Within r2SCAN+rVV10, La₂MgCoSb [P4/mmm] is found to have an average Bader volume of La of 24.3 Å3, an average Bader volume of Mg of 8.8 Å3, an average Bader volume of Co of 26.4 Å3 and an average Bader volume of Sb of 46.4 Å3. NiZnAl4 [I41/amd] was studied in r²SCAN, where its average Bader volume of Ni equals 30.1 Å3, its average Bader volume of Zn equals 27.6 Å3 and its average Bader volume of Al equals 9.6 Å3. Within r2SCAN+rVV10, TaF₅ [C2/m] is found to have an average Bader volume of Ta of 8.8 Å3 and an average Bader volume of F of 14.1 Å3. Within r²SCAN, Ni7AlAs2Te2 [I4/mmm] is found to have an average Bader volume of Ni of 12.8 Å3, an average Bader volume of Al of 5.5 Å3, an average Bader volume of As of 19.7 Å3 and an average Bader volume of Te of 24.0 Å3. Ni₅SnS₂ [I4/mmm] was studied in r2SCAN+rVV10, where its average Bader volume of Ni equals 11.5 Å3, its average Bader volume of Sn equals 14.7 Å3 and its average Bader volume of S equals 20.9 Å3. RaUSi₂O₈ [Cmcm] was studied in r²SCAN, where its average Bader volume of Ra equals 28.9 Å3, its average Bader volume of U equals 15.0 Å3, its average Bader volume of Si equals 2.7 Å3 and its average Bader volume of O equals 16.7 Å3. Y3RuN [Cmcm] was studied in r²SCAN, where its average Bader volume of Y equals 16.9 Å3, its average Bader volume of Ru equals 33.8 Å3 and its average Bader volume of N equals 16.2 Å3. ScNiB₃ [Cmcm] was studied in r²SCAN, where its average Bader volume of Sc equals 8.7 Å3, its average Bader volume of Ni equals 10.6 Å3 and its average Bader volume of B equals 8.8 Å3. NpAs₂ [P4/nmm] was studied in r²SCAN, where its average Bader volume of Np equals 19.6 Å3 and its average Bader volume of As equals 23.1 Å3. Sr₂MnZrS₅ [Cmc2₁] was studied in r²SCAN, where its average Bader volume of Sr equals 18.7 Å3, its average Bader volume of Mn equals 13.1 Å3, its average Bader volume of Zr equals 12.7 Å3 and its average Bader volume of S equals 29.4 Å3. Within r2SCAN+rVV10, Cs₃K₂AuBi₂ [R-3m] is found to have an average Bader volume of Cs of 40.9 Å3, an average Bader volume of K of 25.0 Å3, an average Bader volume of Au of 35.9 Å3 and an average Bader volume of Bi of 62.7 Å3. Within r2SCAN+rVV10, SnSe₂ [I-42d] is found to have an average Bader volume of Sn of 21.1 Å3 and an average Bader volume of Se of 35.1 Å3.